## diamond cubic Si (Fd-3m), interstitial Sc, charge +1, spin 1, about C3v symmetry, nucleus: Si with 4 Si at 2.31 to 2.44 Å and 1 Sc at 2.55 Å, 2.55 Å from the atom with the most spin
HSE06 hybrid DFT results
remark: the ground state is unsure
Voronoi spin population of the atom: 0.055 electrons
atomic s spin population ρs (PAW sphere): -0.001 electrons
PAW-sphere p spin population of the atom: 0.003 electrons
atomic d spin population ρd (PAW sphere): 0.006 electrons